DFT results

intermetallic SrPt2Zn3 [Cmcm, No. 63] was studied in PET-OMat-S (machine-learned potential), where its elastic-constant Debye temperature T_D equals 222.4 K. GaNaGeSe4 [I-4, No. 82] was studied in PBEsol, where its elastic-constant Debye temperature T_D equals 169.9 K. AlGa4As2Sb3 [Imm2, No. 44] was studied in PET-OMAD-S (machine-learned potential), where its elastic-constant Debye temperature T_D equals 272.2 K. Within PBEsol, intermetallic Zr6FeMg5 [Immm, No. 71] is found to have an elastic-constant Debye temperature T_D of 284.2 K. intermetallic TiMn2Ga [Fm-3m, No. 225] (lattice fixed to that of TiRu2Ga) was studied in PBEsol (remark: doubtful), where its elastic-constant Debye temperature T_D equals 427.4 K. Within SOGGA, Cs4MgCdSn2 [C2/m] is found to have an elastic-constant Debye temperature T_D of 107.9 K. Within r2SCAN, CsScTe2 [P63/mmc] is found to have an elastic-constant Debye temperature T_D of 193.6 K. lutetium zinc cadmium silicide (Lu6Zn4CdSi) [Cmmm, No. 65] (lattice fixed to that of Sc6Zn4CdSi) was studied in PBEsol, where its elastic-constant Debye temperature T_D equals 267.5 K. NbS [I41md] was studied in PBEsol, where its elastic-constant Debye temperature T_D equals 526.1 K. VNb2SiGe5 [C2, No. 5] was studied in r2SCAN, where its elastic-constant Debye temperature T_D equals 526.7 K. Pd2Cd [C2/m] was studied in r2SCAN, where its elastic-constant Debye temperature T_D equals 257.9 K. tungsten arsenide (WAs2) [Cmc2_1, No. 36] was studied in PET-MAD-S 1.6 (machine-learned potential), where its elastic-constant Debye temperature T_D equals 398.6 K. Within PBEsol, ZrBa2O2Se2 [I4/mmm, No. 139] is found to have an elastic-constant Debye temperature T_D of 314.1 K. intermetallic ZrGa3 [I4/mmm, No. 139] was studied in r2SCAN, where its elastic-constant Debye temperature T_D equals 429.1 K. intermetallic Mn5Au [Cmmm, No. 65] was studied in MACE-MPA-0 (machine-learned potential), where its elastic-constant Debye temperature T_D equals 333.8 K. Na6O2ClBr [Cmmm, No. 65] was studied in PBEsol, where its elastic-constant Debye temperature T_D equals 374.4 K. lanthanum ruthenium silicide (LaRuSi2) [Cmcm, No. 63] was studied in r2SCAN, where its elastic-constant Debye temperature T_D equals 410.0 K. intermetallic Ta2Pb [I4/mmm, No. 139] was studied in PBEsol, where its elastic-constant Debye temperature T_D equals 273.5 K. AlB3P3As [Cm, No. 8] was studied in PET-OMat-S (machine-learned potential), where its elastic-constant Debye temperature T_D equals 703.6 K. intermetallic CaIrIn [Pnma, No. 62] was studied in PBEsol, where its elastic-constant Debye temperature T_D equals 221.1 K. Within r2SCAN, zirconium cobalt nickel silicide (Zr2CoNiSi2) [C2/m, No. 12] is found to have an elastic-constant Debye temperature T_D of 548.3 K. B3AlNP3 [Amm2, No. 38] was studied in GFN1-xTB (tight binding), where its elastic-constant Debye temperature T_D equals 816.3 K. Within LDA, cesium gold iodide (Cs3Au2I) [P4/mmm, No. 123] is found to have an elastic-constant Debye temperature T_D of 125.7 K. TaS [I41md] was studied in PBEsol, where its elastic-constant Debye temperature T_D equals 400.6 K.